Relaxed structures from a DFT study of N on O's site next to P on Si's site in HfSiO4 (I41/amd)

They can include metastable forms, forms that only their symmetry keeps from distorting, and reference structures, such as a clean host or a free molecule. Many lattices were held, and may come from another functional. Learned potentials proposed many of the starting structures, and made any amorphous part.

A supercell with the defect (16 Hf, 1 N, 63 O, 1 P and 15 Si atoms, charge +1, net moment 1 μB), relaxed in r2SCAN:
96
Lattice="-6.5812 -6.5812 -5.9708 -6.5812 6.5812 5.9708 -6.5812 6.5812 -5.9708" pbc="T T T"
O -13.164 0.436 -10.789
Si -13.162 1.647 -9.705
O -14.404 1.643 -8.657
O -11.959 1.646 -8.619
Hf -9.872 1.649 -8.212
O -9.872 -2.872 -7.788
O -9.872 -0.432 -7.809
O -16.453 3.721 -7.837
O -9.872 3.735 -7.801
O -13.174 3.719 -7.135
Si -9.872 -1.639 -6.725
Hf -13.158 1.646 -6.711
Si -16.453 4.922 -6.733
Si -9.872 4.943 -6.713
O -11.087 1.644 -6.305
O -8.657 1.645 -6.305
O -17.665 4.923 -5.651
O -15.242 4.923 -5.65
O -11.087 -1.626 -5.646
O -8.657 -1.626 -5.646
O -11.089 4.917 -5.637
O -8.655 4.917 -5.637
Hf -6.578 -1.638 -5.223
Si -9.872 1.641 -5.235
Hf -13.167 4.932 -5.226
Hf -6.577 4.932 -5.226
O -6.572 -3.721 -4.815
O -13.172 0.436 -4.801
O -6.572 0.436 -4.801
O -13.169 2.859 -4.801
O -6.574 2.859 -4.801
O -13.162 7.017 -4.818
N -9.872 7.043 -4.198
O -9.872 0.436 -4.147
O -9.872 2.841 -4.143
O -16.454 7.012 -4.149
Hf -9.872 -1.595 -3.747
Si -13.169 1.647 -3.721
Si -6.575 1.647 -3.721
Hf -16.453 4.942 -3.74
Hf -9.872 4.876 -3.727
Si -13.163 8.229 -3.735
O -7.798 -1.644 -3.322
O -5.366 -1.639 -3.313
O -14.377 4.938 -3.32
O -11.945 4.944 -3.316
O -7.799 4.945 -3.316
O -5.367 4.938 -3.32
O -11.922 8.225 -2.686
O -14.377 1.648 -2.623
O -11.949 1.645 -2.647
O -7.795 1.645 -2.647
O -5.367 1.648 -2.623
O -14.367 8.228 -2.648
Hf -3.291 1.65 -2.295
Si -6.584 -1.643 -2.239
Hf -9.872 1.64 -2.24
Si -13.163 4.94 -2.239
Si -6.581 4.94 -2.239
Hf -9.872 8.214 -2.202
O -9.872 -0.431 -1.828
O -3.291 -0.401 -1.798
O -9.872 3.708 -1.816
O -9.872 6.14 -1.823
O -6.577 -0.426 -1.159
O -13.166 3.721 -1.162
O -6.579 3.721 -1.162
O -13.155 6.155 -1.161
O -6.589 6.155 -1.16
O -13.152 10.3 -1.164
Hf -13.117 1.65 -0.736
Hf -6.627 1.65 -0.736
Si -9.872 4.93 -0.742
Hf -13.167 8.227 -0.741
O -11.08 1.643 -0.333
O -8.664 1.644 -0.333
O -4.475 1.687 -0.26
O -2.107 1.688 -0.26
O -11.086 8.223 -0.333
O -8.658 8.223 -0.333
O -11.085 4.931 0.337
O -8.659 4.932 0.337
P -3.291 1.703 0.722
Hf -6.585 4.943 0.747
Si -9.872 8.223 0.741
Si -9.872 1.645 0.752
O -6.59 2.86 1.155
O -3.291 2.882 1.708
O -9.872 2.857 1.827
O -9.872 7.016 1.828
O -9.872 9.434 1.823
Hf -9.872 4.93 2.242
O -5.365 4.937 2.649
O -7.797 4.941 2.657
Si -6.579 4.938 3.732
O -6.586 6.155 4.811

A supercell with the defect (16 Hf, 1 N, 63 O, 1 P and 15 Si atoms, charge +1, net moment 1 μB), relaxed in HSE06:
96
Lattice="-6.5812 -6.5812 -5.9708 -6.5812 6.5812 5.9708 -6.5812 6.5812 -5.9708" pbc="T T T"
O -13.164 0.439 -10.791
Si -13.164 1.647 -9.705
O -14.402 1.642 -8.654
O -11.962 1.646 -8.617
Hf -9.872 1.649 -8.212
O -9.872 -2.87 -7.79
O -9.872 -0.434 -7.811
O -16.453 3.724 -7.838
O -9.872 3.737 -7.803
O -13.173 3.722 -7.133
Si -9.872 -1.639 -6.725
Hf -13.158 1.646 -6.712
Si -16.453 4.922 -6.732
Si -9.872 4.943 -6.713
O -11.084 1.645 -6.307
O -8.66 1.645 -6.307
O -11.084 -1.625 -5.644
O -8.66 -1.626 -5.644
O -17.662 4.924 -5.648
O -15.244 4.924 -5.648
O -11.086 4.917 -5.635
O -8.658 4.917 -5.635
Hf -6.577 -1.638 -5.223
Si -9.872 1.64 -5.235
Hf -13.166 4.931 -5.226
Hf -6.578 4.931 -5.226
O -6.572 -3.724 -4.817
O -13.171 0.438 -4.804
O -6.574 0.438 -4.804
O -13.169 2.856 -4.803
O -6.575 2.856 -4.803
O -13.161 7.02 -4.82
N -9.872 7.047 -4.195
O -9.872 0.438 -4.145
O -9.872 2.837 -4.141
O -16.453 7.015 -4.147
Hf -9.872 -1.593 -3.747
Si -13.169 1.647 -3.721
Si -6.575 1.647 -3.721
Hf -16.453 4.944 -3.739
Hf -9.872 4.87 -3.727
Si -13.161 8.228 -3.734
O -7.796 -1.642 -3.323
O -5.369 -1.639 -3.315
O -14.374 4.938 -3.322
O -11.947 4.943 -3.318
O -7.798 4.943 -3.318
O -5.37 4.938 -3.322
O -11.923 8.224 -2.683
O -14.375 1.647 -2.622
O -11.951 1.645 -2.645
O -7.793 1.645 -2.645
O -5.37 1.647 -2.622
O -14.364 8.227 -2.646
Hf -3.291 1.65 -2.299
Si -6.584 -1.642 -2.239
Hf -9.872 1.639 -2.24
Si -13.162 4.94 -2.239
Si -6.582 4.94 -2.239
Hf -9.872 8.215 -2.196
O -9.872 -0.433 -1.83
O -3.291 -0.404 -1.801
O -9.872 3.71 -1.818
O -9.872 6.137 -1.825
O -6.579 -0.428 -1.157
O -13.164 3.724 -1.16
O -6.58 3.724 -1.16
O -13.155 6.152 -1.159
O -6.59 6.153 -1.159
O -13.153 10.304 -1.162
Hf -13.113 1.65 -0.736
Hf -6.631 1.65 -0.736
Si -9.872 4.93 -0.742
Hf -13.168 8.227 -0.741
O -11.078 1.644 -0.335
O -8.667 1.644 -0.335
O -4.473 1.686 -0.261
O -2.109 1.686 -0.261
O -11.084 8.224 -0.334
O -8.661 8.224 -0.334
O -11.082 4.931 0.339
O -8.662 4.931 0.339
P -3.291 1.709 0.718
Hf -6.586 4.943 0.747
Si -9.872 8.224 0.742
Si -9.872 1.646 0.753
O -6.591 2.857 1.154
O -3.29 2.881 1.707
O -9.872 2.855 1.829
O -9.872 7.019 1.83
O -9.872 9.432 1.826
Hf -9.872 4.929 2.243
O -5.367 4.939 2.647
O -7.794 4.943 2.656
Si -6.579 4.939 3.732
O -6.584 6.153 4.814

A supercell with the defect (16 Hf, 1 N, 63 O, 1 P and 15 Si atoms, charge +1, net moment 1 μB), relaxed in PBEsol:
96
Lattice="-6.5812 -6.5812 -5.9708 -6.5812 6.5812 5.9708 -6.5812 6.5812 -5.9708" pbc="T T T"
O -13.156 0.433 -10.799
Si -13.159 1.646 -9.707
O -14.403 1.642 -8.649
O -11.955 1.647 -8.608
Hf -9.872 1.649 -8.211
O -9.872 -2.874 -7.797
O -9.872 -0.43 -7.818
O -16.453 3.72 -7.85
O -9.872 3.732 -7.808
O -13.173 3.716 -7.126
Si -9.872 -1.639 -6.725
Hf -13.159 1.645 -6.71
Si -16.453 4.921 -6.735
Si -9.872 4.944 -6.714
O -11.09 1.645 -6.314
O -8.655 1.645 -6.314
O -11.09 -1.626 -5.636
O -8.655 -1.626 -5.636
O -17.667 4.922 -5.642
O -15.24 4.922 -5.642
O -11.092 4.921 -5.628
O -8.652 4.921 -5.628
Hf -6.578 -1.638 -5.223
Si -9.872 1.644 -5.234
Hf -13.169 4.932 -5.226
Hf -6.575 4.932 -5.226
O -6.572 -3.719 -4.824
O -13.172 0.434 -4.811
O -6.573 0.434 -4.811
O -13.169 2.861 -4.81
O -6.575 2.861 -4.81
O -13.169 7.014 -4.828
N -9.872 7.038 -4.183
O -9.872 0.435 -4.137
O -9.872 2.847 -4.135
O -16.453 7.01 -4.14
Hf -9.872 -1.596 -3.747
Si -13.17 1.647 -3.72
Si -6.575 1.647 -3.72
Hf -16.453 4.941 -3.741
Hf -9.872 4.888 -3.726
Si -13.166 8.227 -3.736
O -7.8 -1.644 -3.331
O -5.364 -1.639 -3.322
O -14.381 4.937 -3.329
O -11.945 4.946 -3.326
O -7.8 4.946 -3.326
O -5.364 4.937 -3.329
O -11.922 8.224 -2.678
O -14.38 1.647 -2.613
O -11.947 1.645 -2.637
O -7.797 1.645 -2.637
O -5.365 1.647 -2.613
O -14.37 8.228 -2.638
Hf -3.291 1.649 -2.291
Si -6.584 -1.643 -2.239
Hf -9.872 1.643 -2.241
Si -13.165 4.94 -2.239
Si -6.58 4.94 -2.239
Hf -9.872 8.214 -2.212
O -9.872 -0.427 -1.837
O -3.291 -0.4 -1.811
O -9.872 3.708 -1.826
O -9.872 6.144 -1.831
O -13.167 3.719 -1.152
O -6.578 3.719 -1.152
O -13.156 6.157 -1.151
O -6.589 6.157 -1.151
O -13.152 10.298 -1.155
O -6.577 -0.424 -1.15
Hf -13.119 1.649 -0.736
Hf -6.626 1.649 -0.736
Si -9.872 4.93 -0.741
Hf -13.166 8.226 -0.74
O -11.082 1.646 -0.343
O -8.662 1.646 -0.343
O -4.477 1.685 -0.271
O -2.105 1.685 -0.271
O -11.09 8.224 -0.344
O -8.655 8.224 -0.344
O -11.088 4.931 0.347
O -8.657 4.931 0.347
P -3.291 1.688 0.73
Hf -6.586 4.943 0.748
Si -9.872 8.223 0.739
Si -9.872 1.647 0.752
O -6.591 2.863 1.147
O -3.29 2.881 1.721
O -9.872 2.86 1.838
O -9.872 7.014 1.835
O -9.872 9.437 1.832
Hf -9.872 4.931 2.242
O -7.8 4.942 2.648
O -5.363 4.937 2.64
Si -6.58 4.938 3.732
O -6.586 6.157 4.821

A supercell with the defect (16 Hf, 1 N, 63 O, 1 P and 15 Si atoms, charge +1, net moment 1 μB), relaxed in RPBE:
96
Lattice="-6.5812 -6.5812 -5.9708 -6.5812 6.5812 5.9708 -6.5812 6.5812 -5.9708" pbc="T T T"
O -13.158 0.43 -10.789
Si -13.159 1.647 -9.707
O -14.406 1.643 -8.659
O -11.951 1.646 -8.619
Hf -9.872 1.649 -8.211
O -9.872 -2.879 -7.787
O -9.872 -0.426 -7.807
O -16.453 3.716 -7.839
O -9.872 3.728 -7.798
O -13.173 3.713 -7.136
Si -9.872 -1.64 -6.725
Hf -13.159 1.646 -6.711
Si -16.453 4.921 -6.734
Si -9.872 4.944 -6.714
O -11.093 1.645 -6.304
O -8.651 1.645 -6.304
O -17.67 4.922 -5.651
O -15.236 4.922 -5.651
O -11.093 -1.626 -5.646
O -8.651 -1.627 -5.646
O -11.095 4.922 -5.638
O -8.649 4.922 -5.638
Hf -6.578 -1.638 -5.223
Si -9.872 1.644 -5.234
Hf -13.168 4.932 -5.226
Hf -6.576 4.932 -5.226
O -6.572 -3.715 -4.814
O -13.172 0.43 -4.801
O -6.572 0.43 -4.801
O -13.169 2.865 -4.8
O -6.576 2.865 -4.8
O -13.167 7.011 -4.819
N -9.872 7.033 -4.19
O -9.872 0.433 -4.147
O -9.872 2.85 -4.145
O -16.453 7.006 -4.15
Hf -9.872 -1.596 -3.746
Si -13.169 1.647 -3.721
Si -6.575 1.647 -3.721
Hf -16.453 4.941 -3.74
Hf -9.872 4.886 -3.726
Si -13.166 8.228 -3.736
O -7.804 -1.645 -3.321
O -5.36 -1.639 -3.312
O -14.384 4.938 -3.319
O -11.94 4.947 -3.316
O -7.804 4.947 -3.316
O -5.36 4.938 -3.319
O -11.919 8.224 -2.688
O -14.382 1.647 -2.624
O -11.943 1.645 -2.648
O -7.801 1.645 -2.648
O -5.362 1.647 -2.623
O -14.374 8.227 -2.649
Hf -3.291 1.649 -2.293
Si -6.583 -1.643 -2.239
Hf -9.872 1.642 -2.241
Si -13.164 4.94 -2.239
Si -6.58 4.94 -2.239
Hf -9.872 8.213 -2.21
O -9.872 -0.424 -1.827
O -3.291 -0.396 -1.801
O -9.872 3.704 -1.816
O -9.872 6.147 -1.821
O -6.576 -0.42 -1.16
O -13.168 3.715 -1.163
O -6.577 3.715 -1.163
O -13.156 6.16 -1.161
O -6.589 6.161 -1.161
O -13.152 10.294 -1.165
Hf -13.118 1.649 -0.737
Hf -6.626 1.649 -0.737
Si -9.872 4.93 -0.741
Hf -13.166 8.227 -0.74
O -11.085 1.645 -0.333
O -8.659 1.645 -0.333
O -4.482 1.683 -0.264
O -2.1 1.682 -0.264
O -11.093 8.225 -0.334
O -8.651 8.225 -0.334
O -11.091 4.931 0.336
O -8.653 4.931 0.336
P -3.291 1.69 0.729
Hf -6.585 4.943 0.748
Si -9.872 8.224 0.739
Si -9.872 1.646 0.753
O -6.591 2.866 1.157
O -3.29 2.884 1.717
O -9.872 2.864 1.828
O -9.872 7.01 1.824
O -9.872 9.44 1.822
Hf -9.872 4.931 2.242
O -7.803 4.942 2.658
O -5.359 4.936 2.65
Si -6.58 4.938 3.732
O -6.587 6.161 4.81
